Calculated properties

Crystal & System & Method & Remark & Result \\
\hline
the reaction cyclo[CCCH2CH2CCH(O)CH2CH2]* → cyclo[CCCH2CH2CH(O)CCH2CH]* + H* on Ir(100) & - & optB88-vdW//rev-vdW-DF2 & the same calculation in rev-vdW-DF2 missed its lab check & activation barrier from the adsorbed reactant 0.78 eV \\
tetragonal (P4mm) BaTiO$_3$(001) sandwiched between short-circuited Pt(001) electrodes & 17 cation planes thick, ending in BaO, fcc Pt strained to fit the film, abrupt single-domain model, with La in place of all the outermost cations at its top interface, polarized away from the top interface, reached by spontaneous reversal from the opposite polarity, planes counted from the interface that the polarization points away from & r2SCAN+rVV10 & not checked against measurements & density of states at the Fermi level in cation plane 7 2.3e-06 per eV per cation; density of states at the Fermi level in cation plane 8 4.1e-06 per eV per cation; density of states at the Fermi level in cation plane 9 1.8e-07 per eV per cation; density of states at the Fermi level in cation plane 10 3.6e-06 per eV per cation; density of states at the Fermi level in cation plane 11 1.1e-07 per eV per cation; density of states at the Fermi level in cation plane 12 4.9e-05 per eV per cation \\